Calculated properties

Within DFT-r2SCAN, chalcopyrite ZnSiAs2 (elements: As and Zn) is found to have an energy cost of the most favourable interchange of one arsenic atom and one zinc atom of 3.33 eV.